{"compound": "Ba2Mg3Ga", "space_group": "R-3m", "method": "r2SCAN", "closest Mg–Mg contact distance [Å]": 3.18, "shortest Mg–Ga distance [Å]": 3.23, "shortest Ba–Ga distance [Å]": 3.72}
{"compound": "Cu6AuSn", "space_group": "P-6m2, #187", "method": "r2SCAN", "bare intraband plasma frequency ħω_p [eV]": 6.32, "lowest of the three principal unscreened plasma energies [eV]": 5.75, "lowest plasmon frequency [eV]": 11.71, "plasmonic quality factor −ε_1/ε_2 at 633 nm": 1.8, "total solar absorptance of an opaque surface [%]": 24, "T_lum (film thickness 10 nm) [%]": 35}